Computed values

Compound & Case & Theory & Remark & Result \\
\hline
polar orthorhombic (Pca21) HfO2 with N on 3.12% of the anion sites and F on 3.12% of the anion sites & Hf$_{32}$O$_{60}$N$_{2}$F$_{2}$ supercell, zero stress & r2SCAN+rVV10 & - & effective coordination number of fluorine 2.9; mean bond length around F 2.230 angstrom \\
atomic O adsorbed on InP(100)-(2×2), ending in P dimers with one H each & coverage 0.72 per nm² & ωB97M-V//r2SCAN+rVV10 & not checked against measurements; a bond of the surface opens & adsorbate binding energy E$_{b}$ (more negative = stronger binding) -5.33 eV; adsorption energy using one-half the total energy of free O$_{2}$ as the zero -2.66 eV \\